| formula | symmetry | system | functional | remark | result |
|---|---|---|---|---|---|
| low-density a-InGaZnO4 (ρ = 5.24 g/cm³) | - | In atom (neighbours O at 2.06, 2.06, 2.08 and 2.12 Å; nearest metal Zn at 3.17 Å; 3.74 Å from the defect) at an O vacancy (charge +1; the missing O was bonded to 1 In, 1 Ga and 1 Zn; nearest metals Ga at 1.5 Å, Zn at 2.0 Å, In at 2.4 Å, Zn at 3.0 Å and In at 3.6 Å) | DFT-r2SCAN | not checked against measurements; a learned potential made the glass; this method's Ga and In couplings were 30 to 70% too small in two measured radicals; the isotropic part lacks core polarization; this form is never the stable one in HSE06 | isotropic ¹¹⁵In HFCC 96.0 MHz; A_min(¹¹⁵In) (hyperfine principal value of smallest magnitude) 93.0 MHz; middle eigenvalue of the In-115 hyperfine matrix (ordered by magnitude) 94.0 MHz; largest-magnitude principal value of the ¹¹⁵In hyperfine tensor 102 MHz |
| clean Ru(0001) surface | - | bis(cyclopentadienyl)dimethylhafnium adsorbed on a full inhibitor layer of pyridine (bound by pyridine → pyridine*; 2.5 per nm²), 1.57 nm² supercell, gas pressure 10 Pa | transition-state theory on rev-vdW-DF2//r2SCAN+rVV10 | not checked against measurements; with estimated vibrations | log10 of the equilibrium site occupancy (fraction of sites) by the intact molecule at 250 °C, neglecting reactions -8.3 |
| gas-phase reaction Y(iPr-fmd)3 → Y(iPr-fmd)2 + iPr-fmd | - | iPr-fmd: N,N'-diisopropylformamidinato | ωB97M(2)//PBE0-D3(BJ) | not checked against measurements; the functionals disagree widely | bond dissociation enthalpy at 298 K 514.7 kJ mol⁻¹ |
| P substituting for Al at the Σ5 (310)[001] symmetric tilt grain boundary in L12 Al3Sc | - | one solute atom per 1.06 nm² | DFT-r2SCAN | not checked against measurements | Δ(2γ_int) per solute atom in the Rice-Wang model, solute in the as-cleaved position (negative = embrittling) -0.08 eV; W_sep(segregated) − W_sep(clean), as-cleaved solute position -0.01 J m⁻²; FS segregation energy of the solute from a substitutional site in bulk Al3Sc, solute remaining at the site exposed by cleavage (negative = bound) -1.16 eV |
| gas-phase reaction Ti(MeCp)(OtBu)3 → Ti(MeCp)(OH)(OtBu)2 + Me2C=CH2 | - | - | r2SCAN-D4//PBE0-D3(BJ) | not checked against measurements | ΔH‡ (298 K), one step 208.2 kJ mol⁻¹ |
| gaseous W(C2H5)F5 | - | - | ωB97X-D3(BJ) | - | permanent dipole moment 2.50 D |
| gaseous BMe2(OH) | - | name: hydroxydimethylborane | binary-encounter-Bethe (BEB) theory on Hartree-Fock orbitals with an ωB97M-V threshold | not checked against measurements | 100 eV total electron ionisation (EI) cross-section 9.07 Å²; 200 eV total electron ionisation (EI) cross-section 7.34 Å²; 500 eV total electron ionisation (EI) cross-section 4.37 Å²; 1000 eV total electron ionisation (EI) cross-section 2.66 Å² |
| ligand exchange [Hf(OH)4(H2O)2] + C2F3O2⁻ + H⁺ → [Hf(C2F3O2)(OH)3(H2O)2] + H2O in water | - | ligand, in any protonation state: trifluoroacetate | r2SCAN-D4/SMD//B3LYP-D4 with no outer waters and a literature proton hydration energy | not checked against measurements, and ωB97M-V/SMD's mean absolute error on binding constants is 8.1 log units | decadic logarithm of K_eq at 25 °C 7.7 |
| Si | - | Pd_Si-H_i complex, charge 0, C1 symmetry, local vibrational mode: the highest of 2, mainly a stretch of Pd-H | DFT-r2SCAN | the neighbours' giving way would lower it by roughly 2% | 1D anharmonic fundamental frequency along this mode 1612 cm^-1; first overtone ν_02 (anharmonic) 3169 cm^-1; ν_anh(0→1) with D replacing H 1156 cm^-1; anharmonicity-corrected H/D isotopic wavenumber ratio 1.395; anharmonic frequency shift relative to the harmonic value -3.1 % |
| free pair of neutral xenon and rhenium atoms | - | lowest state found, head-on (180° c.m. scattering), c.m. energies | scalar-relativistic Hartree-Fock | not checked against measurements; lacks spin-orbit coupling, which matters here | internuclear separation at closest approach for E = 1 eV 2.930 Å; internuclear separation at closest approach for E = 3 eV 2.403 Å; internuclear separation at closest approach for E = 10 eV 1.964 Å; internuclear separation at closest approach for E = 30 eV 1.635 Å; internuclear separation at closest approach for E = 100 eV 1.306 Å |
| Rh⁺ + PF3⁻ ion-pair channel in electron collisions with gas-phase Rh(PF3) | - | - | PBE0-D3(BJ)//ωB97X-D3(BJ) | not checked against measurements; an atom's spin-orbit lowering may be too small | E_th (thermochemical, 0 K) 9.90 eV |
| amorphous In-Ga-Zn oxide (In:Ga:Zn = 1:2:1) | - | Ga atom (bonded to 4 O; 3.48 Å from the defect) at interstitial H (charge -1; as H on metal; nearest metals Zn at 1.5 Å, Ga at 2.1 Å, In at 3.3 Å, Zn at 3.4 Å and Ga at 3.5 Å) | DFT-r2SCAN | not checked against measurements; a learned potential made the glass; usually not the lowest form at this charge; includes a lasting rearrangement of the glass; without the cell's charged background, about 0.2 eV higher per unit of positive charge; with the core hole its sign may differ | initial-state Ga 1s core-level shift (CLS) from the mean Ga binding energy in the defect-free film 0.46 eV; Ga 1s binding energy shift in the initial-state approximation, relative to the same atom without the defect 0.23 eV |
| Ga2PdLu | Cmcm | r2SCAN-relaxed structure, a < c < b | r2SCAN with spin–orbit coupling + Boltzmann transport with a constant mean free path | the same calculation in r2SCAN missed its lab check | Hall carrier density at 295 K from the absolute value of the average Hall coefficient 1.53 ×10²² cm⁻³; μ_Hall/ℓ (T = 295 K, MFP ℓ in nm) 2.65 cm2/V·s |
| the reaction CH3C* → CH3* + C* on Si-terminated tetragonal WSi2(112) | - | - | harmonic transition-state theory on r2SCAN+rVV10//rev-vdW-DF2 | the same calculation in rev-vdW-DF2 missed its lab check on barriers; the surface itself rearranges | log₁₀(k_−1/s⁻¹), reverse step, per site with θ = 1 for each reacting adsorbate, T = 300 °C -5.4 |
| reaction CH3C(CH2)CH2* → tmm* + H* on N-terminated ε-TaN(10-11) | - | tmm: trimethylenemethane | rev-vdW-DF2 | this method missed its lab check | activation energy from the adsorbed reactant 0.62 eV |
| free-standing single layer of 1T-ZrS2 with one adsorbed bismuth atom | - | - | DFT-HSE06 | a further charge may be stable; a charge is only barely stable | most positive stable charge state 2 e; lower limit of the stable charge-state range -1 e |
| wurtzite AlN alloyed with Mg and V at 33.3% and 16.7% of the cation sites, respectively | - | σ = 0, single SQS configuration, Al24Mg16V8N48 | r2SCAN+rVV10 | - | Q_Bader(Al), mean 2.49 e; Q_Bader(V), mean 1.99 e; Q_Bader(Mg), mean 1.70 e; Q_Bader(N), mean -2.14 e |
| NbSi2 | P6_222 | - | DFT-r2SCAN | not checked against measurements | bulk ballistic conductance per unit area along [1-210] at room temperature 0.358 ×10¹⁵ S/m² |
| zinc blende AlN co-doped with 4.17% Ca and 4.17% Ti on the cation sites | - | σ = 0, single SQS configuration, Al44Ca2Ti2N48 | DFT-PBEsol | not checked against measurements | a 4.419 Å |
| CH3/Ti5Si3(0001), Si/Ti-terminated surface | - | surface cell area 1.44 nm² | r2SCAN+rVV10//rev-vdW-DF2 | not checked against measurements; the surface itself rearranges; at best metastable in rev-vdW-DF2; run without spin, with rev-vdW-DF2's change with spin added; the program warned about an electronic state | average binding energy per adsorbate at 12.5 per nm², with negative meaning bound -1.28 eV |
| single Mo adatom on free-standing pristine monolayer 1H-WSe2 under 2% biaxial tensile strain | - | - | r2SCAN+rVV10 | not checked against measurements; the top is a crossing of two electronic states; assumes that the spin changes freely | trans-sheet penetration energy barrier measured from the deepest adsorption or binding site 2.19 eV |
| amorphous MoO3 with 4.1 OH per nm² (a model of molybdenum's native oxide) | - | reaction [C4H9S]* + HfCl4 → Cl* + [C4H9S]HfCl3 at a full inhibitor layer of butanethiol (bound by BuSH + OH* → C4H9S* + H2O; 4.1 per nm²), 1.46 nm² cell | optB88-vdW//r2SCAN+rVV10 | not checked against measurements; from a constrained structure, not a true saddle; one patch of a glass that a learned potential made; the products lie above the transition state | ΔE_TS (vs. separated reactants) 0.47 eV |
| bare TiN(100) | - | reaction Ru(EtCp)(dmpd) → Ru(EtCp)* + dmpd* (Ru(EtCp)(dmpd) = (2,4-dimethylpentadienyl)(ethylcyclopentadienyl)ruthenium) at a full inhibitor layer of ethanol (bound by EtOH → C2H5O* + ½ H2; 6.7 per nm²), less one molecule per cell,, 1.78 nm² cell | rev-vdW-DF2//r2SCAN+rVV10 | not checked against measurements; from a constrained structure, not a true saddle | ΔE_TS (vs. separated reactants) 6.00 eV; energy barrier with respect to the adsorbed state 6.61 eV; ΔE‡ shift of the TS level by the inhibitor (inhibited − uninhibited, best site on each) 5.63 eV |
| free pair of neutral helium and antimony atoms | - | lowest state found, head-on (180° c.m. scattering), c.m. energies | scalar-relativistic MP2 | not checked against measurements | internuclear separation at closest approach for E = 1000 eV 0.2855 Å; internuclear separation at closest approach for E = 3000 eV 0.1624 Å |